Calculated properties

## neutral Ir atom interacting with a second neutral Ir atom in vacuum, lowest electronic state found, relative to the separate atoms
scalar-relativistic CCSD(T) results
remark: not checked against measurements; lacks spin-orbit coupling, which matters here
pair interaction energy at an interatomic distance of 1.1 Å: 187.2 eV
pair interaction energy at an interatomic distance of 1.2 Å: 112.8 eV
pair interaction energy at an interatomic distance of 1.3 Å: 67.13 eV
pair interaction energy at an interatomic distance of 1.4 Å: 39.06 eV
pair interaction energy at an interatomic distance of 1.5 Å: 21.82 eV
pair interaction energy at an interatomic distance of 1.6 Å: 11.29 eV

## La₂Ir₃Ge₅ (space group Ibam), r2SCAN structure, axes c < a < b
HSE06 + Boltzmann transport with a constant mean free path results
remark: the same calculation in r2SCAN missed its lab check
Hall carrier concentration n_H at 295 K (from the magnitude of the mean R_H): 3.25 ×10²² cm⁻³
ratio of Hall mobility to mean free path (in nm) at 295 K: 0.574 cm²/(V s)

## two-atom system of uncharged Mn and Ni in free space, lowest electronic state found, spin-unrestricted
scalar-relativistic r2SCAN results
net number of unpaired electrons at 0.6 Å: 5
net number of unpaired electrons at 0.7 Å: 3
net number of unpaired electrons at 0.8 Å: 3
net number of unpaired electrons at 0.9 Å: 1
net number of unpaired electrons at 1 Å: 1
net number of unpaired electrons at 1.1 Å: 1

## SiO2 on Si(001) under 1.5% biaxial tension, O atom (bonded to 3 Si at 1.75 to 1.92 Å; 2.6 Å from the defect's centre; 1.6 Å into the Si from the interface) at interstitial H (charge +1; 0.4 Å into the amorphous SiO2 from the interface) in a stack
HSE06 results
remark: one small model of the interface; includes a wider rearrangement of the stack
IAO-derived net atomic charge q(O) in the ground state: -0.80 e

## monoclinic Ga₂O₃, As on the O site (As_O), charge 0, spin 1/2, on the O site with 3 Ga at a mean 1.91 Å, about Cs symmetry, nucleus: Ga with 4 O at 1.84 to 1.87 Å, 3.02 Å from the atom with the most spin, mean of 2 alike
r2SCAN on HSE06 geometries results
remark: this charge is never the stable one; the isotropic part lacks core polarization; in a test radical the isotropic part was over 25% off the all-electron value
A_iso(⁶⁹Ga): -31.3 MHz
axial hyperfine coupling constant b of ⁶⁹Ga (with A∥ = a + 2b): 1.60 MHz

## the aqueous cleavage of the Ge-Si bond of Ge(SiH3)(OH)2-SiH3 (a cluster model of SiGe) by NH3, 3 further explicit waters, etchant at 1 mol/L, direct path with no adduct
B3LYP-D4/C-PCM results
remark: this method missed its lab check; ωB97M-V's barriers for Ge and SiGe are far above those from measured etch rates
rise in G at 25 °C evaluated between the same two points as the ωB97M-V barrier: 136.5 kJ mol⁻¹

## orthorhombic Hf0.5Zr0.5O2 between TiN(111) electrodes with 5.6 more O per nm², N atom (bonded to 4 Ti at 1.85 to 2.43 Å; 2.2 Å from the defect's centre; 0.4 Å into the electrode from the electrode's outer plane that the polarization points towards) at interstitial O (2.6 Å into the electrode from the electrode's outer plane that the polarization points towards) in a stack
LAK ΔSCF on r2SCAN geometries results
remark: atoms' shifts narrowly missed their lab check; one small model of the interface; the oxide has a head-to-head domain wall
XPS binding-energy shift of N 1s from the same atom's defect-free value: -1.40 eV

## amorphous In-Ga-Zn oxide (In:Ga:Zn = 2:1:2), O atom (bonded to 2 In and 2 Zn; 3.30 Å from the defect) at an O vacancy holding one H (charge -1; as H on metal; the missing O was bonded to 2 In and 2 Zn; nearest metals In at 2.2 Å, In at 2.2 Å, Zn at 2.5 Å, Zn at 2.9 Å and Zn at 3.0 Å)
r²SCAN results
remark: not checked against measurements; a learned potential made the glass; it may ionize in a larger cell; metals trap two of the electrons, and in HSE06 such forms are almost never as stable as charge +1; includes a lasting rearrangement of the glass; without the cell's charged background, about 0.2 eV higher per unit of positive charge; with the core hole its sign may differ
initial-state O 1s core-level binding energy shift relative to the O average in the defect-free film: 0.05 eV
initial-state O 1s core-level shift (CLS) from the same atom's binding energy in the pristine structure: -0.01 eV

## the reaction Ru(tmm)(CO)3* + O* → Ru(CO)3* + CH2C(CH2)CH2O* on Ru(0001), tmm: trimethylenemethane
rev-vdW-DF2 results
remark: DFT didn't follow the whole path
ruthenium-carbon distance in the activated complex (bond being broken): 2.96 Å
C-O bond length in the transition state (forming bond): 1.95 Å
TS imaginary mode frequency with a frozen slab (absolute value): 486 cm-1
Q_ads^TS (Bader, net): -1.84 e
ΔZPE‡ (forward): -0.06 eV

## CoSi2 (space group Fm-3m), randomly placed C atoms on Si sites, 12.1 per 100 lattice sites, or 18% of the Si sites
PBEsol results
remark: the lattice partly rebuilt itself on relaxing; not fully relaxed
shortest C–C distance: 2.34 Å
d_min(C–Co): 1.83 Å
d_min(C–Si): 1.86 Å
shortest Co–Co distance: 2.38 Å
d_min(Co–Si): 2.14 Å
shortest Si–Si distance: 2.33 Å

## the gas-phase addition Ta((CH3)3CN)(N(CH3)2)3 + H2O → Ta((CH3)3CNH)(N(CH3)2)3(OH)
ωB97M-V//ωB97X-D3(BJ) results
remark: not checked against measurements
H(TS) − H(separated reactants) at 298 K on the singlet (S = 0) surface: 9.0 kJ mol⁻¹

## Al atom dissolved interstitially in amorphous Ga₂O₃, charge +1, mean over cells
PBEsol on r2SCAN geometries results
remark: not checked against measurements; a learned potential made the glass; charge or spin leaves the guest in some cells; a lower path may be missing
barrier to diffuse 10 Å from its lowest-energy site: 3.16 eV

## ordered Hf₀.₅Zr₀.₅O₂ (space group Pc), Ti on the Hf site (Ti_Hf), polar orthorhombic phase, Hf and Zr in alternate (001) planes, charge -1, spin 1/2, about C1 symmetry, nucleus: O with 1 Ti at 2.03 Å and 2 Zr at 2.03 to 2.15 Å, 2.03 Å from the atom with the most spin
r2SCAN on HSE06 geometries results
eQV_zz/h at the ¹⁷O nucleus: 1.39 MHz
Voronoi spin population of the atom: -0.007 electrons

## Si(100)-(2×1), with one H on each dimer atom, band of the C-H stretch of CH2 bonded to two C (mixed with the antisymmetric C-H stretch of CH2 bonded to C and Si; one mode per cell) at the reacting site after the step Si-H* + Si(nPr)Cl3 → Si-Si(nPr)Cl2* + HCl, 1.2 nm² cell
PBEsol results
remark: not checked against measurements; the product may have lower forms; rough, from few k-points
IR intensity per cell summed over both in-plane directions: 3.9 km/mol

## amorphous In-Ga-Zn oxide (In:Ga:Zn = 1:4:1), In atom (neighbours O at 2.09, 2.13, 2.15, 2.20 and 2.28 Å; nearest metal Zn at 3.10 Å; 7.05 Å from the defect) at an O vacancy holding one H (charge 0; as H on metal; the missing O was bonded to 1 In and 3 Ga; nearest metals Ga at 1.8 Å, Ga at 2.0 Å, Ga at 2.4 Å, In at 2.5 Å and Ga at 3.3 Å)
r²SCAN results
remark: not checked against measurements; a learned potential made the glass; this method's Ga and In couplings were 30 to 70% too small in two measured radicals; the isotropic part lacks core polarization; this form is never the stable one in HSE06
¹¹⁵In Fermi contact hyperfine coupling: 158 MHz
¹¹⁵In A-tensor principal value (smallest by absolute value): 154 MHz
A_mid(¹¹⁵In) (hyperfine principal value of intermediate magnitude): 155 MHz
¹¹⁵In hyperfine interaction along the principal axis of strongest coupling: 165 MHz

## amorphous TiO₂ with 4.1 OH/nm², bis(2,4-dimethylpentadienyl)ruthenium adsorbed, 1.46 nm² cell
transition-state theory on HSE06-D3(BJ)//r2SCAN+rVV10 results
remark: not checked against measurements; one patch of a glass that a learned potential made
Arrhenius activation energy E_a,des for desorption of the intact molecule, T = 250 °C: 1.40 eV
decadic logarithm of the molecular desorption rate constant in s⁻¹ at 150 °C: 1.0
decadic logarithm of the molecular desorption rate constant in s⁻¹ at 250 °C: 4.2
decadic logarithm of the molecular desorption rate constant in s⁻¹ at 350 °C: 6.4
decadic logarithm of the molecular desorption rate constant in s⁻¹ at 450 °C: 7.9